Relaxed structures from a DFT study of interstitial Ag in HfZrO4 (P21)

They can include metastable forms and reference structures, such as a clean host or a free molecule. Learned potentials proposed many of the starting structures, and made any amorphous part.

A periodic cell (AgHf32O128Zr32, charge -1), relaxed in r2SCAN:
193
Lattice="10.1016 -10.1551 -0.0009 -10.1016 -10.1551 0.0009 -10.097 0 -10.5312" pbc="T T T"
Hf -13.956 -15.221 -10.373
Hf -8.935 -15.232 -10.37
Hf -19.057 -10.139 -10.395
Hf -13.987 -10.111 -10.37
Hf -8.926 -10.118 -10.374
Hf -3.898 -10.127 -10.385
Hf -13.974 -5.073 -10.346
Hf -8.912 -5.08 -10.335
O -2.85 -11.96 -9.9
O -12.956 -11.923 -9.857
O -7.925 -1.795 -9.855
O -7.898 -17.021 -9.827
O -7.891 -11.918 -9.85
O -12.954 -6.886 -9.813
O -7.899 -6.878 -9.808
O -2.845 -6.873 -9.829
O -10.285 -13.949 -9.34
O -5.24 -13.942 -9.318
O -15.354 -8.858 -9.315
O -10.299 -8.875 -9.327
O -5.257 -8.863 -9.334
O -0.207 -8.874 -9.348
O -10.285 -3.815 -9.302
O -5.226 -3.778 -9.343
O -15.365 -11.391 -9.17
O -10.283 -11.409 -9.176
O -10.275 -16.503 -9.132
O -5.236 -16.479 -9.127
O -5.216 -11.405 -9.122
O -0.187 -11.412 -9.15
O -10.278 -6.346 -9.091
O -5.225 -6.323 -9.122
O -7.953 -19.6 -8.617
O -12.997 -14.523 -8.607
O -7.918 -14.502 -8.637
O -2.898 -14.534 -8.584
O -13.011 -9.453 -8.603
O -7.95 -9.451 -8.6
O -2.897 -9.445 -8.645
O -7.92 -4.347 -8.601
Zr -13.982 -12.66 -8.176
Zr -8.91 -17.764 -8.068
Zr -8.873 -12.659 -8.139
Zr -3.845 -12.663 -8.08
Zr -3.861 -7.594 -8.072
Zr -8.928 -2.516 -8.069
Zr -13.97 -7.581 -8.048
Zr -8.943 -7.612 -8.011
Zr -11.29 -10.152 -7.752
Zr -11.288 -15.241 -7.742
Zr -6.22 -15.189 -7.737
Zr -16.328 -10.105 -7.716
Zr -6.214 -10.127 -7.747
Zr -1.182 -10.125 -7.748
Zr -11.287 -5.097 -7.681
Zr -6.229 -5.06 -7.716
O -12.152 -12.103 -7.263
O -7.212 -17.035 -7.181
O -7.175 -11.991 -7.212
O -2.151 -11.949 -7.215
O -7.211 -6.896 -7.18
O -2.131 -6.945 -7.215
O -7.212 -1.802 -7.198
O -12.272 -6.962 -7.135
O -9.801 -14.002 -6.698
O -4.883 -13.892 -6.68
O -9.96 -8.896 -6.671
O -4.859 -8.857 -6.675
O 0.189 -8.88 -6.674
O -9.92 -3.801 -6.667
O -4.871 -3.767 -6.677
O -9.78 -11.408 -6.563
O -14.985 -8.801 -6.631
O -9.883 -16.512 -6.462
O -4.857 -16.424 -6.473
O -4.846 -11.382 -6.469
O 0.191 -11.402 -6.487
O -14.95 -11.339 -6.523
O -4.844 -6.321 -6.455
O -9.944 -6.359 -6.41
O -2.225 -14.401 -5.995
O -12.325 -9.557 -5.992
O -7.228 -9.392 -5.98
O -2.19 -9.408 -5.975
O 2.853 -9.382 -5.958
O -7.27 -4.352 -5.961
O -7.213 -14.506 -5.942
O -2.087 -4.498 -5.943
Hf -6.207 -17.713 -5.451
Hf -10.9 -12.77 -5.503
Hf -6.228 -12.652 -5.443
Hf -1.171 -12.665 -5.444
Hf -6.216 -7.588 -5.427
Hf -1.156 -7.61 -5.44
Hf -6.284 -2.525 -5.44
Ag -3.281 -2.394 -5.364
Hf -11.413 -7.714 -5.284
Hf -8.862 -15.293 -5.074
Hf -3.905 -15.097 -5.111
Hf -8.885 -10.127 -5.119
Hf -3.874 -10.123 -5.103
Hf 1.175 -10.149 -5.098
Hf -8.951 -5.102 -5.084
Hf -3.855 -5.113 -5.027
Hf -13.999 -10.024 -4.924
O -2.862 -16.738 -4.591
O -7.935 -11.98 -4.579
O 2.103 -12.002 -4.616
O -2.859 -11.925 -4.582
O -7.891 -6.872 -4.555
O -2.858 -6.935 -4.575
O 2.205 -6.901 -4.55
O -0.221 -13.962 -4.078
O -10.156 -8.902 -4.103
O -5.237 -8.857 -4.062
O -0.188 -8.879 -4.069
O -5.271 -13.879 -4.044
O -10.321 -11.435 -3.952
O 4.641 -11.4 -3.983
O 4.867 -8.777 -3.99
O -5.319 -3.831 -4.022
O -0.128 -3.843 -4.048
O -5.262 -16.408 -3.88
O -5.247 -11.375 -3.879
O -0.207 -11.408 -3.868
O -5.228 -6.35 -3.857
O -0.203 -16.529 -3.807
O -0.17 -6.357 -3.836
O -2.457 -18.867 -3.687
O -7.9 -9.47 -3.353
O -7.936 -14.523 -3.322
O 2.123 -14.538 -3.324
O -2.907 -14.425 -3.329
O -2.902 -9.452 -3.329
O 2.162 -9.472 -3.337
O -2.951 -4.551 -3.24
O -3.34 -0.53 -3.053
Zr -3.863 -17.598 -2.821
Zr -8.932 -12.666 -2.77
Zr 1.179 -12.679 -2.81
Zr -3.873 -12.627 -2.795
Zr -8.929 -7.636 -2.787
Zr -3.855 -7.592 -2.786
Zr 1.193 -7.623 -2.773
Zr -3.865 -2.531 -2.749
Zr -11.47 -10.217 -2.562
Zr -1.2 -15.187 -2.477
Zr -6.217 -10.121 -2.466
Zr -1.183 -10.132 -2.469
Zr 3.906 -10.142 -2.459
Zr -6.245 -5.056 -2.466
Zr -6.239 -15.169 -2.444
Zr -1.178 -5.07 -2.426
O -1.975 -2.175 -2.003
O -7.202 -11.989 -1.939
O -2.15 -11.953 -1.921
O 2.878 -11.994 -1.932
O -7.204 -6.916 -1.921
O -2.128 -6.944 -1.917
O 2.886 -6.88 -1.918
O -2.219 -16.912 -1.839
O -4.865 -13.916 -1.397
O 0.17 -13.942 -1.406
O -9.966 -8.87 -1.425
O -4.864 -8.86 -1.388
O 0.182 -8.876 -1.393
O 5.267 -8.828 -1.406
O -4.875 -3.798 -1.355
O 0.243 -3.821 -1.365
O 0.19 -16.487 -1.192
O -4.883 -16.444 -1.189
O -9.916 -11.398 -1.242
O -4.858 -11.388 -1.206
O 0.209 -11.401 -1.215
O 5.166 -11.409 -1.151
O -4.851 -6.334 -1.194
O 0.201 -6.348 -1.17
O 7.873 -9.428 -0.78
O 2.835 -14.49 -0.704
O -2.205 -14.434 -0.688
O -7.265 -9.399 -0.703
O -2.198 -9.404 -0.688
O 2.85 -9.38 -0.709
O 2.863 -4.328 -0.671
O -2.146 -4.43 -0.624
Hf -1.169 -17.768 -0.205
Hf -6.239 -12.667 -0.174
Hf -1.158 -12.667 -0.185
Hf 3.868 -12.702 -0.166
Hf -6.232 -7.596 -0.171
Hf -1.175 -7.603 -0.152
Hf 3.87 -7.589 -0.174
Hf -1.145 -2.571 -0.165

A periodic cell (AgHf16O64Zr16, charge -1), relaxed in r2SCAN with forces of up to 0.11 eV/Å left:
97
Lattice="-0.0046 0 10.5321 10.0993 0 5.2652 -0.0023 10.1551 5.266" pbc="T T T"
O 2.088 0.771 1.936
Zr 1.082 2.598 2.432
O 2.873 3.141 3.232
O 5.149 1.178 3.756
O 0.095 1.328 3.824
O 0.19 3.915 4.027
O 2.9 0.283 4.491
O 7.849 0.781 4.544
Hf 3.674 2.161 4.881
Hf 6.174 0.027 5.401
Hf 0.895 5.332 5.357
Hf 1.133 0.072 5.505
O 1.783 2.116 5.684
Ag 3.278 4.494 5.715
O 7.286 3.292 5.958
O 2.236 8.54 6.036
O 9.851 1.332 6.444
O 4.798 1.36 6.426
O 4.791 6.421 6.451
O 5.219 4.045 7
O 7.223 5.917 7.138
O 7.16 0.704 7.154
O 2.016 5.885 7.212
O 2.007 0.457 7.376
Zr 1.181 2.495 7.641
Zr 1.131 7.69 7.748
Zr 6.193 7.652 7.713
Zr 6.268 2.551 7.798
Zr 3.779 10.042 7.915
Zr 8.848 5.156 8.014
Zr 8.871 0.034 8.053
Zr 3.851 0.066 8.066
Zr 3.829 5.129 8.192
O 2.877 3.211 8.537
O 2.941 8.152 8.53
O 7.929 3.33 8.63
O 7.886 8.376 8.611
O 0.159 1.332 9.11
O 5.204 1.314 9.13
O 0.147 6.409 9.143
O 10.093 6.465 9.078
O 5.245 6.363 9.16
O 0.165 3.88 9.3
O 5.241 8.872 9.295
O 0.163 8.959 9.339
O 5.159 3.835 9.48
O 7.837 0.836 9.782
O 2.84 0.77 9.863
O 2.834 5.808 9.895
O 7.853 5.848 9.854
Hf 8.825 7.724 10.339
Hf 3.818 2.556 10.394
Hf 8.944 2.597 10.362
Hf 3.852 7.667 10.37
Hf 1.128 0.075 10.687
Hf 6.223 0.061 10.688
Hf 1.116 5.123 10.695
Hf 6.188 5.11 10.738
O 2.119 3.294 11.184
O 7.249 3.312 11.248
O 2.139 8.269 11.228
O 7.167 8.388 11.242
O 4.821 1.299 11.699
O 9.689 1.273 11.788
O 4.797 6.388 11.758
O 9.744 6.478 11.773
O 9.981 3.884 11.869
O 4.824 8.945 11.911
O 9.873 8.964 11.906
O 4.831 3.838 11.999
O 7.138 0.707 12.458
O 2.1 5.724 12.487
O 7.139 5.805 12.502
Zr 6.204 2.553 13.013
Zr 1.241 7.65 13.04
Zr 6.174 7.642 13.015
Zr 8.88 0.037 13.315
Zr 8.887 5.124 13.347
Zr 3.812 5.044 13.355
O 7.948 3.273 13.833
O 2.941 8.429 13.843
O 7.913 8.344 13.864
O 5.118 6.331 14.425
O 5.292 3.723 14.609
O 0.172 8.939 14.614
O 5.258 8.928 14.566
O 2.481 6.285 14.956
O 7.875 5.842 15.1
Hf 8.915 2.594 15.584
Hf 3.836 7.722 15.601
Hf 8.919 7.664 15.647
Hf 6.209 5.048 15.977
O 7.253 8.431 16.487
O 9.89 6.392 16.992
O 4.887 8.908 17.136
O 9.854 3.869 17.166
O 9.903 8.904 17.221

A periodic cell (AgHf32O128Zr32, charge -3), relaxed in r2SCAN:
193
Lattice="10.1016 -10.1551 -0.0009 -10.1016 -10.1551 0.0009 -10.097 0 -10.5312" pbc="T T T"
Hf -8.917 -15.231 -10.37
Hf -19.006 -10.159 -10.367
Hf -13.97 -10.155 -10.362
Hf -13.982 -5.043 -10.352
Hf -13.956 -15.199 -10.328
Hf -8.917 -10.176 -10.309
Hf -3.866 -10.151 -10.347
Hf -8.92 -5.058 -10.338
O -7.939 -17.09 -9.896
O -7.895 -6.876 -9.868
O -7.923 -1.85 -9.852
O -12.939 -11.957 -9.828
O -7.885 -12.02 -9.766
O -2.852 -11.952 -9.806
O -12.94 -6.85 -9.834
O -2.814 -6.842 -9.804
O -10.251 -13.971 -9.342
O -5.225 -13.92 -9.321
O -15.325 -8.867 -9.333
O -10.288 -8.878 -9.31
O -5.198 -8.853 -9.316
O -0.186 -8.892 -9.343
O -10.315 -3.801 -9.311
O -5.254 -3.781 -9.308
O -10.296 -16.512 -9.186
O -5.238 -16.463 -9.145
O -15.338 -11.41 -9.144
O -10.255 -11.431 -9.091
O -5.215 -11.381 -9.102
O -0.182 -11.427 -9.114
O -10.256 -6.33 -9.118
O -5.214 -6.319 -9.12
O -7.991 -19.731 -8.598
O -7.942 -14.703 -8.582
O -13.003 -14.491 -8.6
O -2.897 -14.518 -8.588
O -12.978 -9.473 -8.607
O -7.91 -9.377 -8.615
O -2.871 -9.434 -8.597
O -7.966 -4.386 -8.582
Zr -8.912 -17.82 -8.127
Zr -13.977 -12.654 -8.051
Zr -13.947 -7.606 -8.081
Zr -8.898 -7.585 -8.067
Zr -3.853 -7.586 -8.064
Zr -8.915 -2.515 -8.051
Zr -3.906 -12.688 -8.03
Zr -8.784 -12.795 -7.895
Zr -11.304 -15.244 -7.778
Zr -11.264 -10.177 -7.734
Zr -1.18 -10.164 -7.717
Zr -16.33 -10.13 -7.726
Zr -6.203 -10.056 -7.713
Zr -11.279 -5.062 -7.731
Zr -6.221 -5.037 -7.73
Zr -6.259 -15.348 -7.605
O -7.057 -17.441 -7.413
O -12.278 -11.963 -7.174
O -2.155 -12.003 -7.184
O -7.189 -11.726 -7.172
O -12.184 -6.937 -7.233
O -7.186 -6.878 -7.206
O -2.148 -6.92 -7.181
O -7.17 -1.892 -7.227
O -10.102 -13.978 -6.731
O -14.94 -8.901 -6.654
O -9.909 -8.878 -6.684
O 0.18 -8.899 -6.663
O -9.922 -3.792 -6.657
O -4.866 -3.782 -6.659
O -4.654 -16.551 -6.559
O -9.848 -16.538 -6.617
O -4.965 -13.963 -6.637
O -4.83 -8.841 -6.633
O -14.954 -11.418 -6.478
O -9.874 -6.323 -6.46
O -4.852 -6.309 -6.478
O -9.871 -11.438 -6.43
O -4.838 -11.405 -6.428
O 0.211 -11.412 -6.445
O -7.738 -13.811 -6.223
O -2.212 -14.486 -5.964
O -7.259 -9.288 -5.962
O -2.238 -4.368 -5.964
O -7.237 -4.338 -5.952
O 2.922 -9.6 -5.949
O -2.191 -9.454 -5.948
O -12.287 -9.412 -5.949
O -6.803 -15.81 -5.627
Hf -6.259 -17.805 -5.48
Hf -11.267 -7.593 -5.457
Hf -11.269 -12.722 -5.423
Hf -1.162 -12.67 -5.428
Hf -6.291 -12.636 -5.395
Hf -6.21 -7.561 -5.423
Hf -1.158 -7.614 -5.44
Hf -6.232 -2.519 -5.432
Hf -8.76 -15.4 -5.292
Hf -3.89 -15.247 -5.118
Hf -13.986 -10.157 -5.112
Hf -3.873 -10.136 -5.066
Hf 1.18 -10.091 -5.054
Hf -8.944 -10.047 -5.125
Hf -3.879 -5.072 -5.085
Hf -8.927 -5.042 -5.087
O 1.923 -7.444 -4.757
O -2.789 -17.032 -4.558
O 2.172 -11.999 -4.587
O -2.839 -11.947 -4.552
O -2.918 -6.943 -4.605
O -7.891 -6.829 -4.565
O -2.892 -1.839 -4.582
O -7.862 -11.704 -4.484
O -5.204 -13.957 -4.077
O -0.201 -13.931 -4.06
O -5.262 -8.859 -4.059
O 4.854 -8.892 -4.056
O -10.289 -8.796 -4.056
O -5.257 -3.793 -4.058
O -0.27 -8.89 -4.007
O -0.348 -6.339 -4.02
O -0.173 -3.715 -4.018
O -5.101 -16.557 -3.858
O -0.166 -16.442 -3.867
O -0.185 -11.407 -3.855
O 4.857 -11.417 -3.858
O -10.396 -11.293 -3.935
O -5.242 -6.324 -3.85
O -5.221 -11.398 -3.814
O -2.898 -19.629 -3.352
O -2.894 -14.534 -3.329
O 2.15 -14.519 -3.323
O 2.11 -9.605 -3.259
O -2.914 -9.473 -3.303
O -7.956 -9.363 -3.323
O -2.901 -4.389 -3.334
Ag 1.766 -4.691 -2.85
Zr -3.816 -17.819 -2.787
Zr -3.837 -12.659 -2.798
Zr 1.196 -12.65 -2.8
Zr -8.949 -12.328 -2.812
Zr -3.849 -7.593 -2.8
Zr 1.202 -7.55 -2.836
Zr -8.911 -7.546 -2.794
Zr -3.864 -2.521 -2.804
Zr -5.967 -15.333 -2.458
Zr -1.175 -15.191 -2.469
Zr -6.232 -10.089 -2.455
Zr -1.141 -5.05 -2.505
Zr -6.226 -5.043 -2.459
Zr -11.296 -10.083 -2.445
Zr -1.152 -10.117 -2.444
Zr 3.865 -10.137 -2.444
O 3.098 -7.181 -1.993
O -2.116 -17.077 -1.931
O -2.131 -11.997 -1.906
O 2.916 -12.026 -1.911
O -7.18 -6.886 -1.928
O -2.146 -6.92 -1.94
O -2.168 -1.8 -1.92
O -7.247 -11.822 -1.83
O -4.789 -13.939 -1.351
O 0.198 -13.934 -1.408
O -4.862 -8.858 -1.389
O 0.208 -8.862 -1.356
O 5.286 -8.909 -1.375
O -9.904 -8.843 -1.398
O -4.862 -3.796 -1.395
O 0.223 -3.737 -1.375
O -4.759 -16.524 -1.151
O 0.209 -16.467 -1.225
O -9.992 -11.354 -1.157
O -4.845 -11.413 -1.2
O 0.215 -11.407 -1.177
O 5.263 -11.424 -1.185
O -4.833 -6.318 -1.201
O 0.139 -6.323 -1.157
O -2.16 -14.512 -0.668
O 2.871 -14.499 -0.675
O -7.24 -9.369 -0.667
O -2.198 -9.408 -0.69
O 7.898 -9.381 -0.692
O 2.917 -4.405 -0.654
O -2.202 -4.313 -0.707
O 2.911 -9.518 -0.618
Hf -1.15 -17.74 -0.17
Hf -6.226 -12.697 -0.187
Hf -6.206 -7.581 -0.162
Hf -1.162 -7.614 -0.164
Hf 3.882 -7.65 -0.171
Hf -1.199 -2.539 -0.156
Hf -1.129 -12.685 -0.133
Hf 3.887 -12.678 -0.146

A periodic cell (AgHf16O64Zr16, charge -3), relaxed in r2SCAN with forces of up to 0.12 eV/Å left:
97
Lattice="-0.0046 0 10.5321 10.0993 0 5.2652 -0.0023 10.1551 5.266" pbc="T T T"
O 2.005 0.871 1.961
Zr 1.15 2.618 2.481
O 2.963 3.067 3.281
O 0.131 6.371 3.82
O 5.26 1.242 3.88
O 0.179 1.32 3.898
O 0.195 3.865 4.088
O 2.974 5.324 4.517
O 2.849 0.703 4.637
O 7.86 0.748 4.572
Hf 3.89 2.552 5.108
Hf 1.143 0.013 5.435
Hf 6.195 0.013 5.469
Hf 1.192 5.113 5.513
O 1.842 7.165 5.615
O 2.181 3.145 5.988
O 7.203 3.283 5.968
O 4.852 6.405 6.428
O 4.859 1.312 6.471
O 9.744 1.394 6.516
O 4.864 3.853 6.649
O 2.104 0.558 7.243
O 7.171 0.691 7.227
O 7.194 5.751 7.162
O 2.084 5.553 7.361
Zr 1.282 7.605 7.555
Zr 6.197 2.531 7.746
Zr 1.33 2.462 7.83
Zr 6.303 7.613 7.779
Zr 8.909 0.025 8.101
Zr 3.904 5.14 8.076
Zr 8.904 5.087 8.051
Zr 3.806 10.13 8.186
O 7.955 3.24 8.591
O 2.993 3.366 8.578
O 2.949 8.209 8.597
O 7.979 8.358 8.618
O 0.226 6.39 9.116
O 5.272 6.367 9.144
O 5.196 1.253 9.153
O 5.3 3.829 9.31
O 0.212 8.946 9.29
O 0.225 3.824 9.355
O 5.222 8.875 9.45
O 2.427 1.285 9.66
O 7.895 0.736 9.827
O 7.887 5.868 9.793
O 2.91 5.805 9.89
Hf 3.868 2.617 10.34
Hf 8.958 2.553 10.388
Hf 3.875 7.615 10.417
Hf 8.992 7.647 10.357
Hf 0.919 0.22 10.673
Hf 1.17 5.146 10.676
Hf 6.271 5.093 10.699
O 7.285 3.302 11.217
O 2.136 8.318 11.166
O 7.294 8.359 11.223
O 2.28 3.46 11.308
O 4.761 1.299 11.733
O 9.906 1.28 11.739
O 4.867 6.324 11.712
O 9.764 6.334 11.78
O 9.977 8.95 11.847
O 4.931 3.789 11.886
O 9.954 3.797 11.965
O 4.873 8.883 11.965
O 7.217 0.769 12.399
O 7.213 5.74 12.448
O 2.1 5.79 12.482
Zr 6.214 2.511 12.987
Zr 1.118 7.643 12.96
Zr 6.255 7.593 12.972
Zr 3.81 4.932 13.198
Zr 8.865 0.043 13.274
Zr 8.963 5.089 13.317
Zr 3.825 10.018 13.476
O 2.943 8.065 13.694
O 8.024 8.3 13.81
O 7.915 3.275 13.864
O 5.212 6.188 14.293
O 10.083 1.35 14.352
O 5.461 8.677 14.55
O 5.28 3.744 14.569
O 0.232 8.966 14.552
O 7.907 5.809 15.085
Hf 3.75 7.239 15.399
Hf 8.852 2.623 15.594
Hf 8.96 7.645 15.566
Hf 6.21 5.072 15.923
Hf 6.165 10.075 15.941
Ag 3.311 9.564 16.214
O 7.318 8.319 16.49
O 9.881 6.39 16.981
O 9.895 3.877 17.157
O 9.877 8.916 17.156
O 5.189 9.045 17.477

A periodic cell (AgHf16O64Zr16, charge -3), relaxed in r2SCAN with forces of up to 0.22 eV/Å left:
97
Lattice="-0.0046 0 10.5321 10.0993 0 5.2652 -0.0023 10.1551 5.266" pbc="T T T"
Zr 1.338 2.679 2.536
Ag 1.706 0.032 2.602
Zr 4.19 0.056 2.814
O 3.451 2.061 2.903
O 2.465 3.907 3.788
O 0.158 6.269 3.812
O 0.26 1.285 3.98
O 5.486 1.27 4.016
O 0.014 3.785 4.109
O 7.973 0.619 4.617
O 2.933 0.434 4.728
Hf 3.774 2.416 4.9
Hf 1.302 4.927 5.32
O 7.218 3.251 5.941
O 2.114 8.28 5.852
O 2.169 3.053 6.013
O 4.801 1.291 6.474
O 9.899 1.264 6.462
O 4.821 6.368 6.459
O 4.861 3.841 6.681
O 2.146 5.631 7.118
O 7.197 0.683 7.19
O 7.173 5.76 7.165
O 2.065 0.61 7.277
Zr 1.105 7.56 7.639
Zr 6.178 2.53 7.703
Zr 6.199 7.584 7.723
Zr 1.152 2.5 7.769
Zr 3.856 0.03 8.04
Zr 8.876 5.012 8.054
Zr 3.835 5.07 8.065
O 2.967 8.12 8.527
O 2.879 3.187 8.638
O 7.872 3.186 8.602
O 7.914 8.243 8.572
O 0.146 1.229 9.134
O 5.205 1.273 9.116
O 0.143 6.277 9.111
O 5.222 6.321 9.137
O 0.178 3.761 9.343
O 5.21 3.79 9.347
O 5.285 8.866 9.32
O 0.099 8.791 9.419
O 7.928 0.706 9.82
O 7.838 5.734 9.803
O 2.831 5.754 9.835
O 2.817 0.714 9.92
Hf 8.889 7.505 10.327
Hf 3.816 7.625 10.308
Hf 3.854 2.519 10.396
Hf 8.889 2.497 10.386
Hf 1.126 5.077 10.698
Hf 6.158 5.074 10.704
Hf 1.118 10.086 10.793
Hf 6.253 10.138 10.766
O 7.214 3.266 11.247
O 7.148 8.232 11.178
O 2.13 8.259 11.219
O 2.196 3.305 11.274
O 4.983 1.268 11.646
O 9.877 6.22 11.673
O 4.811 6.374 11.727
O 9.832 1.217 11.787
O 9.643 8.72 11.789
O 4.82 3.856 11.932
O 4.826 8.906 11.916
O 9.912 3.725 11.954
O 2.143 5.805 12.417
O 7.179 0.661 12.472
O 7.165 5.735 12.458
Zr 6.17 2.576 12.997
Zr 1.173 7.586 13.018
Zr 6.211 7.625 12.96
Zr 8.905 5.025 13.287
Zr 9.007 10.089 13.312
Zr 3.841 5.182 13.379
O 2.893 8.372 13.826
O 7.913 3.181 13.87
O 7.897 8.263 13.867
O 5.236 6.377 14.414
O 0.149 8.809 14.543
O 5.248 8.92 14.541
O 5.166 3.837 14.568
O 7.868 5.737 15.087
O 2.819 6.065 15.091
Hf 8.867 7.536 15.626
Hf 3.858 7.704 15.624
Hf 8.92 2.496 15.659
Hf 1.075 10.061 15.916
Hf 6.268 10.134 15.906
Hf 6.164 5.055 15.97
O 7.224 8.323 16.483
O 9.867 6.319 16.991
O 4.88 8.901 17.145
O 9.878 3.802 17.177
O 9.883 8.835 17.227
Zr 8.869 10.119 18.604

A periodic cell (AgHf16O64Zr16, charge -2, atomic moments summing to 0.8 μB), relaxed in r2SCAN with forces of up to 0.19 eV/Å left:
97
Lattice="-0.0046 0 10.5321 10.0993 0 5.2652 -0.0023 10.1551 5.266" pbc="T T T"
O 2.062 0.467 2.135
Zr 1.24 2.505 2.375
Zr 3.899 0.074 2.828
O 2.932 3.169 3.32
O 0.211 1.319 3.871
O 5.261 1.308 3.899
O 0.181 6.403 3.908
O 0.211 3.87 4.05
O 7.885 0.811 4.549
O 2.897 0.751 4.638
O 2.858 5.798 4.656
Hf 3.869 2.551 5.166
Hf 1.171 0.067 5.442
Hf 6.267 0.04 5.454
Hf 1.148 5.106 5.456
O 2.144 3.264 5.929
O 7.291 3.297 5.995
O 2.181 8.247 6.005
O 4.865 1.275 6.467
O 9.744 1.262 6.544
O 4.857 6.4 6.501
O 4.873 3.821 6.737
O 2.107 0.734 7.235
O 7.193 0.685 7.215
O 2.109 5.674 7.253
O 7.177 5.787 7.258
Zr 1.116 2.577 7.718
Zr 6.246 2.54 7.753
Zr 1.313 7.585 7.836
Zr 6.2 7.626 7.772
Zr 8.939 0.018 8.073
Zr 8.919 5.112 8.111
Zr 3.827 4.984 8.183
O 2.926 3.04 8.479
O 8.01 3.245 8.579
O 7.954 8.328 8.62
O 2.992 8.448 8.599
O 5.195 1.15 9.054
O 0.13 1.311 9.117
O 5.181 6.335 9.186
O 5.405 3.658 9.339
O 0.229 3.9 9.31
O 5.299 8.923 9.329
O 0.216 8.916 9.381
O 2.447 6.358 9.687
O 2.951 0.273 9.8
O 7.897 0.755 9.841
O 7.909 5.825 9.855
Hf 3.724 2.174 10.171
Hf 8.957 2.58 10.334
Hf 8.959 7.649 10.411
Hf 3.871 7.717 10.357
Hf 6.207 0.016 10.689
Hf 6.216 5.029 10.714
Hf 0.922 5.316 10.658
Hf 1.18 0.054 10.806
O 1.833 2.111 10.96
Ag 3.323 4.522 10.97
O 7.323 3.272 11.25
O 7.288 8.406 11.245
O 2.275 8.539 11.33
O 9.884 1.319 11.737
O 4.839 1.352 11.721
O 4.795 6.402 11.742
O 9.913 6.372 11.754
O 9.884 3.851 11.917
O 4.925 8.892 11.904
O 9.951 8.885 11.99
O 5.22 4.01 12.253
O 7.234 5.883 12.423
O 7.193 0.693 12.451
O 2.021 5.908 12.507
Zr 6.217 7.623 13.007
Zr 1.158 7.689 13.038
Zr 6.298 2.549 13.075
Zr 3.811 10.033 13.22
Zr 8.903 0.018 13.345
Zr 8.869 5.136 13.297
Zr 3.833 5.09 13.476
O 2.966 8.152 13.829
O 7.97 3.302 13.915
O 7.913 8.364 13.895
O 5.263 6.344 14.437
O 10.092 6.444 14.369
O 5.277 8.849 14.59
O 0.196 8.95 14.64
O 5.205 3.819 14.75
O 7.865 5.836 15.135
Hf 8.851 7.711 15.625
Hf 8.982 2.583 15.651
Hf 3.886 7.65 15.665
Hf 6.201 5.103 16.029
O 7.199 8.379 16.53
O 10.001 3.877 17.147
O 9.759 6.471 17.063
O 4.858 8.946 17.204
O 9.903 8.956 17.194

A periodic cell (AgHf16O64Zr16, charge -2, atomic moments summing to 0.7 μB), relaxed in r2SCAN with forces of up to 0.21 eV/Å left:
97
Lattice="-0.0046 0 10.5321 10.0993 0 5.2652 -0.0023 10.1551 5.266" pbc="T T T"
O 2.096 0.712 1.942
Zr 1.146 2.582 2.463
Zr 3.875 0.099 2.781
O 2.873 3.248 3.329
O 0.11 1.25 3.692
O 0.145 6.343 3.878
O 5.191 1.294 3.997
O 0.239 3.798 4.082
O 2.882 0.809 4.568
O 2.815 5.854 4.563
Hf 3.878 2.643 5.1
Hf 6.12 0.066 5.474
Hf 1.158 5.09 5.455
O 0.566 1.535 6.03
O 7.262 3.321 6.007
O 2.129 8.353 5.952
O 2.321 3.468 6.055
O 9.842 1.293 6.416
O 4.804 1.369 6.533
O 4.844 6.386 6.455
O 4.9 3.877 6.656
O 7.148 0.736 7.188
O 7.175 5.798 7.219
O 2.145 5.887 7.201
O 2.174 0.553 7.298
Zr 1.169 2.509 7.737
Zr 6.22 2.627 7.715
Zr 1.138 7.668 7.721
Zr 6.212 7.772 7.676
Zr 8.859 0.005 8.024
Zr 3.837 5.111 8.001
Zr 3.874 0.071 8.124
Zr 8.845 5.087 8.111
O 2.894 3.249 8.603
O 7.962 3.2 8.642
O 7.984 8.166 8.622
O 2.782 8.454 8.665
O 0.161 6.371 9.126
O 5.159 6.466 9.088
O 0.197 1.257 9.171
O 5.232 1.357 9.191
O 0.199 3.846 9.318
O 5.244 3.929 9.251
O 0.174 8.891 9.296
O 5.184 8.941 9.328
O 2.833 5.843 9.823
O 7.99 0.52 9.904
O 2.858 0.759 9.898
O 7.86 5.822 9.865
Hf 3.826 7.675 10.318
Hf 9.112 2.357 10.431
Hf 3.819 2.624 10.386
Hf 8.889 7.597 10.391
Hf 1.316 10.041 10.601
Hf 1.158 0.038 10.711
Hf 1.143 5.134 10.706
Hf 6.071 5.387 10.693
Hf 6.181 0.015 10.76
Ag 6.68 2.91 10.835
O 2.08 3.256 11.194
O 7.206 8.436 11.198
O 2.164 8.26 11.264
O 4.633 4.041 11.717
O 9.879 6.371 11.738
O 4.75 6.539 11.794
O 4.748 1.348 11.857
O 9.871 8.909 11.916
O 4.821 9.001 11.919
O 9.939 3.856 11.962
O 8.595 1.609 12.411
O 7.142 5.92 12.422
O 2.098 5.753 12.481
Zr 1.157 7.625 13.034
Zr 6.177 7.718 13.024
Zr 6.639 2.062 13.242
Zr 3.876 5.08 13.327
Zr 8.851 5.124 13.308
O 7.946 8.293 13.814
O 2.878 8.322 13.879
O 7.864 3.486 14.03
O 5.222 6.403 14.395
O 5.181 3.887 14.626
O 0.166 8.881 14.621
O 5.227 8.945 14.59
O 7.75 0.933 14.992
O 7.902 5.877 15.104
Hf 8.959 2.632 15.633
Hf 3.826 7.634 15.62
Hf 8.901 7.654 15.607
Hf 6.223 5.131 15.944
O 7.149 8.229 16.394
O 9.876 6.418 17.003
O 4.691 8.898 17.131
O 9.864 3.866 17.199
O 9.895 8.995 17.178
O 6.787 10.105 18.009
Zr 8.87 10.054 18.656
